- ScTiSnN in P63mc: r2SCAN meta-GGA density of electronic states g(E) within roughly 0.4 eV on either side of the Fermi level 0.487 states/eV per atom
- MgRh6Si4 in P-6m2, neutral Rh vacancy (4-fold site), 33-atom cell: optB86b-vdW density of electronic states g(E) within roughly 0.4 eV on either side of the Fermi level 0.364 states/eV per atom
- ScCoPdAl in F-43m, neutral Vac(Co), 32-atom supercell: r2SCAN meta-GGA density of electronic states g(E) within roughly 0.4 eV on either side of the Fermi level 0.366 states/eV per atom, electron spin polarization in an energy window around EF 33.00 %, total magnetic moment per cell 6.062 μB, highest spin magnetic moment among all atomic sites 1.413 μB
- Co4InSe8 in I-4m2, S(Se) (3-fold site), substituted fraction x = 1/16: DFT (PBEsol) density of electronic states g(E) within roughly 0.4 eV on either side of the Fermi level 0.625 states/eV per atom
- CaAuIn2 in Cmcm, Sr(Ca), substituted fraction x = 1/8: MS0 density of electronic states g(E) within roughly 0.4 eV on either side of the Fermi level 0.306 states/eV per atom
- HfCoIn5 in P4/mmm, neutral Vac(Co), 28-atom supercell: DFT (PBEsol) density of electronic states g(E) within roughly 0.4 eV on either side of the Fermi level 0.488 states/eV per atom
- CuAl2-type FeGe2, Mn(Fe), substituted fraction x = 1/8: DFT (PBEsol) density of electronic states g(E) within roughly 0.4 eV on either side of the Fermi level 0.531 states/eV per atom, electron spin polarization in an energy window around EF -26.25 %, total magnetic moment per cell 8.648 μB, highest spin magnetic moment among all atomic sites 1.246 μB
- CaCuO2 in P4/mmm: SOGGA density of electronic states g(E) within roughly 0.4 eV on either side of the Fermi level 0.184 states/eV per atom
- Pt7ZnSi2 in I4/mmm: SG4 density of electronic states g(E) within roughly 0.4 eV on either side of the Fermi level 0.423 states/eV per atom
- NbMoSe2Te2 in P-6m2, Bi(Te), substituted fraction x = 1/8: DFT-LDA (remark: doubtful: the cells may differ in a second way, such as a distortion that only some of them made, so their differences needn't come from the stated change) density of electronic states g(E) within roughly 0.4 eV on either side of the Fermi level 0.606 states/eV per atom
- Nb8RuAl3C4 in Imm2: DFT (PBEsol) density of electronic states g(E) within roughly 0.4 eV on either side of the Fermi level 0.413 states/eV per atom
- TaS2 in R-3m, In substituting for Ta, 1 in 8: optB88-vdW density of electronic states g(E) within roughly 0.4 eV on either side of the Fermi level 0.422 states/eV per atom
- Sc3In2Al in P4/mmm, neutral Vac(Al), 24-atom supercell: r2SCAN meta-GGA density of electronic states g(E) within roughly 0.4 eV on either side of the Fermi level 0.794 states/eV per atom
- Ge4Si9C in Cm: r²SCAN+rVV10+SOC density of electronic states g(E) within roughly 0.4 eV on either side of the Fermi level 0.051 states/eV per atom
- Zr3RuRh2 in P4/mmm: WC density of electronic states g(E) within roughly 0.4 eV on either side of the Fermi level 0.811 states/eV per atom
- Ga2Al3O8 in C2/m: r²SCAN+rVV10 density of electronic states g(E) within roughly 0.4 eV on either side of the Fermi level 0.377 states/eV per atom
- Ti2CoAl3 in P63/mmc, Ru substituting for Co, 25% Ru: r2SCAN meta-GGA density of electronic states g(E) within roughly 0.4 eV on either side of the Fermi level 0.656 states/eV per atom, electron spin polarization in an energy window around EF 8.92 %, total magnetic moment per cell 9.517 μB, highest spin magnetic moment among all atomic sites 0.775 μB
- HfPdAgIn in F-43m, Si substituting for In, 1 in 8: HSE06 hybrid DFT density of electronic states g(E) within roughly 0.4 eV on either side of the Fermi level 0.274 states/eV per atom
- Hf3Zr3NbN8 in R-3m, neutral Zr vacancy, 30-atom cell: r2SCAN meta-GGA density of electronic states g(E) within roughly 0.4 eV on either side of the Fermi level 0.217 states/eV per atom
- Sr3HfFe2O9 in P-3m1: DFT (PBEsol) density of electronic states g(E) within roughly 0.4 eV on either side of the Fermi level 0.294 states/eV per atom, electron spin polarization in an energy window around EF -19.82 %, highest spin magnetic moment among all atomic sites 2.559 μB
- Sr2ScZrO6 in C2/m, F substituting for O (3-fold site), 1 in 18: r²SCAN+D3(BJ) density of electronic states g(E) within roughly 0.4 eV on either side of the Fermi level 0.713 states/eV per atom
- Y6VO12 in R-3, neutral Va(Y), 38-atom supercell: r²SCAN+rVV10 density of electronic states g(E) within roughly 0.4 eV on either side of the Fermi level 0.119 states/eV per atom, electron spin polarization in an energy window around EF -52.82 %, total magnetic moment per cell 5 μB, highest spin magnetic moment among all atomic sites 0.720 μB
- BiNiF6 in R-3, Mn(Ni), substituted fraction x = 1/4: HSE06 hybrid DFT density of electronic states g(E) within roughly 0.4 eV on either side of the Fermi level 0.085 states/eV per atom, electron spin polarization in an energy window around EF 89.12 %, highest spin magnetic moment among all atomic sites 2.679 μB
- Hf2InTe4 in P2/m, neutral Vac(Te) (5-fold site), 28-atom supercell: r²SCAN+SOC density of electronic states g(E) within roughly 0.4 eV on either side of the Fermi level 0.411 states/eV per atom